Computed values

Cu2ZnSiTe4 (space group I-4) was studied in r2SCAN, of the electrons alone, at long wavelengths, where its birefringence equals 0.010 and its refractive index equals 3.319.

CaBi2Te4 (space group No. 166) was studied in r2SCAN, of the electrons alone, at long wavelengths, where its birefringence equals 0.652 and its refractive index equals 3.724.

Na2OsO4 (space group No. 189) was studied in r2SCANh, of the electrons alone, at long wavelengths, where its birefringence equals 0.479 and its refractive index equals 2.012.

Cu3ScSe3 (space group No. 148) was studied in r2SCAN, of the electrons alone, at long wavelengths, where its birefringence equals 0.340 and its refractive index equals 3.459.

Within r2SCANh, of the electrons alone, at long wavelengths, MgZrO3 (space group No. 148) is found to have a birefringence of 0.146 and a refractive index of 1.929.

Within r2SCAN, of the electrons alone, at long wavelengths, Ba2YInSe5 (space group No. 36) is found to have a birefringence of 0.091 and a refractive index of 2.470.

Within r2SCAN, of the electrons alone, at long wavelengths, Li2CaSiS4 (space group No. 121) is found to have a birefringence of 0.005 and a refractive index of 2.125.

KNa2GaO3 (space group No. 62) was studied in r2SCANh, of the electrons alone, at long wavelengths, where its birefringence equals 0.018 and its refractive index equals 1.645.

Zr3SnO8 (space group No. 215) was studied in r2SCAN, of the electrons alone, at long wavelengths, where its birefringence equals 0.000 and its refractive index equals 2.237.

Within r2SCANh, of the electrons alone, at long wavelengths, BaB2S4 (space group No. 9) is found to have a birefringence of 0.150 and a refractive index of 2.098.

ScInS3 (space group I41/amd) was studied in r2SCAN, of the electrons alone, at long wavelengths, where its birefringence equals 0.016 and its refractive index equals 2.510.

Cu2MgGeSe4 (space group I-42m) was studied in r2SCAN, of the electrons alone, at long wavelengths, where its birefringence equals 0.238 and its refractive index equals 3.084.

Na2HgSiSe4 (space group I-4) was studied in r2SCANh, of the electrons alone, at long wavelengths, where its birefringence equals 0.054 and its refractive index equals 2.227.

Within HSE06, of the electrons alone, at long wavelengths, LiAlMo2O8 (space group No. 2) is found to have a birefringence of 0.033 and a refractive index of 1.795.

Within r2SCANh, of the electrons alone, at long wavelengths, MgZnSnO4 (space group No. 74) is found to have a birefringence of 0.068 and a refractive index of 1.868.

When CaO (Fm-3m) is measured, the refractive index is 1.8396 (cubic, single crystal, at 589 nm, 298 K). rock-salt CaO (space group Fm-3m) was studied in r2SCAN, of the electrons alone, at long wavelengths, where its birefringence equals 0.000 and its refractive index equals 1.877.

Within HSE06, on the structure from r2SCAN+U, of the electrons alone, at long wavelengths, BaNi2(AsO4)2 (space group R-3) is found to have a birefringence of 0.056 and a refractive index of 1.826.

Within PBE0, of the electrons alone, at long wavelengths, Sr3CaHf4O12 (space group No. 6) is found to have a birefringence of 0.010 and a refractive index of 1.964.

Within HSEsol, of the electrons alone, at long wavelengths, SrBi2Nb2O9 (space group No. 36) is found to have a birefringence of 0.020 and a refractive index of 2.266.

Within r2SCANh, of the electrons alone, at long wavelengths, InB3O6 (space group No. 5) is found to have a birefringence of 0.102 and a refractive index of 1.608.

Within PBE0, of the electrons alone, at long wavelengths, CaNb2O4 (space group No. 57) is found to have a birefringence of 1.157 and a refractive index of 2.754.

Al2GeTe (space group No. 122) was studied in HSE06, of the electrons alone, at long wavelengths, where its birefringence equals 0.021 and its refractive index equals 3.143.

Within r2SCAN+U, of the electrons alone, at long wavelengths, BiCoTeO6 (space group P-31c) is found to have a birefringence of 0.072 and a refractive index of 2.348.

Within r2SCANh, of the electrons alone, at long wavelengths, double perovskite Ba2LuSbO6 is found to have a birefringence of 0.000 and a refractive index of 1.965.